FeRuSi (Pnma)
functional: DFT (PBEsol)
E_form: -0.42 eV/atom

Ti2Zn (No. 160)
functional: r2SCAN+D4
E_form: -0.01 eV/atom

α-AgF2
functional: r2SCANh
E_form: -1.33 eV/atom
measured: formation enthalpy = -86 kcal/mol, or -1.24 eV/atom (298 K)

BaNiN (No. 63)
functional: r2SCAN+rVV10
E_form: -0.58 eV/atom

LiNiSn (No. 194)
functional: r2SCAN meta-GGA
E_form: -0.29 eV/atom

Li3AuS2 (No. 72)
functional: DFT (PBE)
E_form: -1.06 eV/atom

PtO2 (No. 164)
functional: DFT (PBE)
E_form: -0.48 eV/atom
measured: PtO2 (phase not stated): formation enthalpy = -0.46287 eV/atom (298 K)

BaTcPF (No. 129)
functional: r2SCAN meta-GGA
E_form: -2.10 eV/atom

CeLuPaO6 (No. 164)
functional: r2SCAN+U
E_form: -3.84 eV/atom

TiPt2 (No. 181)
functional: DFT (PBE)
E_form: -0.85 eV/atom

(H3O)UO2(PO4) (No. 14)
functional: r2SCAN+rVV10
E_form: -2.19 eV/atom

Y3Co5 (Cmcm)
functional: DFT (PBE)
E_form: -0.16 eV/atom

V2O3 (No. 2)
functional: r2SCAN+U
E_form: -2.49 eV/atom
measured: V2O3 (R-3c): formation enthalpy = -1238 kJ/mol, or -2.566 eV/atom (298 K)

BaReO3Cl3 (No. 4)
functional: r2SCAN+rVV10
E_form: -2.04 eV/atom

PdPoF4 (No. 140), non-spin-polarized
functional: r2SCAN+rVV10
E_form: -1.48 eV/atom

Li3BiHgS4 (Cm)
functional: r2SCAN+rVV10
E_form: -0.89 eV/atom